ordered Mg0.25Hg0.25Zn0.5Se in I-42m, no. 121 / a fit to the RPA's screening (on r²SCAN's bands) / screening wavenumber 1.18 Å⁻¹
(011) AuSe4S2Br2 surface in P-1, no. 2 / r²SCAN+rVV10 (remark: perhaps lowered by a distortion) / surface energy γ 0.18 J m-2
MgInAlS4 in P4_122, no. 91 / r²SCAN+rVV10 / mean atomic volume 20.2 Å³/atom
DyIr2Si2 in P4/nmm, (101) surface / DFT-r2SCAN / surface energy γ 1.91 J m-2
SrZnO2 in Pnma, no. 62 / DFT-r2SCAN / shear elastic modulus 55 GPa / Young's modulus (Y) 139 GPa
(105) Gd2O2Te surface in I4/mmm, no. 139 / DFT-r2SCAN / surface energy γ 0.83 J m-2
spinel Co3Se4 / Meep, on r²SCAN+rVV10 with the gap of HSE06 / WGP ER (λ = 365 nm) 28.9 dB / transmission of the wire grid at 365 nm 65 %
HfRhSn in P-62c, no. 190 / DFT-r2SCAN / shear elastic modulus 72 GPa / Young's modulus (Y) 188 GPa
monoclinic MnV2O6 / r²SCAN+U (remark: without scattering by spins) / κph,a (300 K, r2SCAN+U BTE) 3.36 W/(m K) / b-axis κL at 300 K from the phonon BTE with r2SCAN+U 6.33 W/(m K) / κph ∥ c (300 K, BTE, r2SCAN with Hubbard U) 3.15 W/(m K) / largest principal value of the r2SCAN+U BTE lattice thermal conductivity tensor at 300 K 6.33 W/(m K) / κl,avg (300 K, isotopically pure, BTE, r²SCAN+U) 4.15 W/(m K)
Hf3C2N in P-3m1, spin-orbit: if heavy / the Boltzmann equation for a metal (r²SCAN, scaled by Ziman's formula, with PBEsol's spin-orbit correction) / Ziman resistivity ρe-ph at T = 77 K 0.94 μΩ·cm
(100) La2Bi4O9 surface in C2, no. 5 / r²SCAN+rVV10 / ionization potential 4.32 eV
(21-30) Lu3NiRhIn4 surface in P-6, no. 174, spin-restricted / r²SCAN+rVV10 / surface energy γ 1.59 J m-2
Cu2ZnSnTe2Se2 in C2, (130) surface / r²SCAN+rVV10 / surface energy γ 0.51 J m-2
Mn2VO5 in C2/c, no. 15 / Boltzmann equation in the hybrid HSE06 (remark: without scattering by spins) / κL,max/κL,min (HSE06, 300 K) 1.71 / smallest principal value of the lattice thermal conductivity tensor at 300 K (HSE06) 1.98 W/(m K) / HSE06-BTE ⟨κl⟩ at 300 K 2.54 W/(m K)
LaBS3 in Pna2_1, no. 33 / DFT-r2SCAN / mean atomic volume 21.3 Å³/atom
ZrS2 in P-3m1, no. 164 / r²SCAN+rVV10 / r2SCAN phonon thermal conductivity in the a direction at 300 K from Boltzmann transport theory 16.70 W/(m K) / lattice thermal conductivity along the b axis at 300 K (BTE, r2SCAN) 16.70 W/(m K) / lattice thermal conductivity along the c axis at 300 K (BTE, r2SCAN) 3.46 W/(m K) / Λ at κ_cum/κL = 0.5 (r2SCAN phonon BTE, 300 K) 77.8 nm / isotropic average of the lattice thermal conductivity tensor at 300 K without isotopic disorder (phonon Boltzmann equation, r2SCAN meta-GGA) 12.46 W/(m K) / fractional four-phonon contribution to the inverse lifetime of heat-carrying phonons at 300 K from Boltzmann transport theory at the r2SCAN level 7.0 % [lab value: thermal conductivity = 2.22 W/(m K)]
(20-1) La2PtSi2 surface in C2/m, no. 12 / DFT-r2SCAN / surface energy γ 0.82 J m-2
YPd4As2 in P4_2/mnm, no. 136 / DFT-r2SCAN / density 9.21 g/cc / decomposition energy ΔEd (compound minus competing phases) 9 meV atom⁻¹ / E_coh 4.52 eV atom⁻¹ / DOS at the Fermi level 0.47 per eV per atom
Y2CH2 in P-3m1, no. 164 / optB86b-vdW / density 4.63 g/cc / decomposition energy ΔEd (compound minus competing phases) 2 meV atom⁻¹ / DOS at the Fermi level 0.09 per eV per atom
Y2Zn3 in Immm, no. 71 / DFT-r2SCAN / current spin polarisation (positive for majority spin) 0.00 % / minimum plasma energy ħω_p over all directions 2.95 eV / ωp (maximum over directions) 5.20 eV / electron mean free path–resistivity product λρ_0 13.2 10⁻¹⁶ Ω m² / ρλ along the best axis 8.2 10⁻¹⁶ Ω m² / product of bulk resistivity and mean free path along the least favourable axis 23.9 10⁻¹⁶ Ω m²
L12 ZrAl3 in Pm-3m, no. 221 / phonons alone in r²SCAN, at 300 K / electron MFP at 300 K (r²SCAN, incl. SOC correction if any) 10.3 nm / resistivity due to phonon scattering at 300 K, calculated with the r2SCAN functional and any correction for spin-orbit interaction 9.93 μΩ·cm
(001) CuIn5Se4S4 surface in P-42m, no. 111 / DFT-r2SCAN (remark: may be polar) / surface energy γ 0.34 J m-2
Y4As3 in R-3m, no. 166 / phonons alone in r²SCAN, at 300 K / electron MFP at 300 K (r²SCAN, incl. SOC correction if any) 10.3 nm / phonon-limited electrical resistivity at 300 K 49.14 μΩ·cm
LiAgGa2S4 in I-4, no. 82 / strained cells' stresses (r²SCAN) / longitudinal elastic constant supplied to AMSET 88 GPa
TlLaS2 in R-3m, no. 166 / r²SCAN+rVV10 / mean atomic volume 28.8 Å³/atom
TiSbO4 in P-1, no. 2 / DFT-r2SCAN / calculated bandgap energy 1.70 eV
Cd2P2O7 in P-1, (010) surface / r²SCAN+rVV10 / surface energy γ 0.78 J m-2
Sc2TaCo3 in Cmmm, no. 65 / DFT-r2SCAN / mean atomic volume 15.1 Å³/atom
K2CrO4 in Pnma, (013) surface, no spin / DFT-r2SCAN / surface energy γ 0.32 J m-2
Ca4MnSe5 in I-4 / HSE06, on the structure from r²SCAN+rVV10 / high-frequency relative permittivity 3.86
Ag2MgGeS4 in Pc, no. 7 / DFT-r2SCAN / density 4.08 g/cc / decomposition energy ΔEd (compound minus competing phases) 0 meV atom⁻¹ / E_coh 3.55 eV atom⁻¹
HfCuGeAs in P4/nmm / DFT-r2SCAN / mean atomic volume 16.4 Å³/atom